DFT results

Cu on the Si site at the coincidence interface between B20 CoSi(001) and O-terminated α-quartz SiO2(0001), most stable solute position, Γ = 1/1.54 atoms/nm², 8:7 interface supercell, twisted by 0°, SiO2 lattice strained 2.9% and 1.8%
functional: DFT (r2SCAN)
remark: an idealized interface, with no sites tried inside the SiO2; the partner has distorted; r2SCAN probably overstates its magnetism; the host has moments that may be an artifact; the interface was relaxed in a higher electronic state
shortest Cu-Si distance from the solute: 2.36 Å
shortest Cu-Co distance from the solute: 2.41 Å
shortest Cu-O distance from the solute: 3.21 Å
net Bader charge of the Cu solute: 0.02 e
Hirshfeld-projected local moment on the Cu impurity atom: 0.02 μ_B
Voronoi atomic volume of segregated Cu: 14.4 Å³